According to r²SCAN, Mn in an interstitial position (Mnᵢ) in ordered AlSb₀.₁₂₅As₀.₈₇₅ in F4̄3m (alloy with an ordered atomic arrangement) has a distance between Mn and its nearest neighbor As in the +2 charge state of 2.52 Å, a distance between Mn and its nearest neighbor As in the +1 charge state of 2.49 Å and a distance between Mn and its nearest neighbor As in the 0 charge state of 2.50 Å.